When silver impurity diffusion along the Σ7 [-111](321) STGB of FCC gold is calculated with GGA-PBEsol (remark: the same calculation in r2SCAN missed its lab check), the Ag–V pair migration energy along [-111] (Au sites) is 0.58 eV and the Ag–V pair migration energy along [1-45] (Au sites) is 0.66 eV.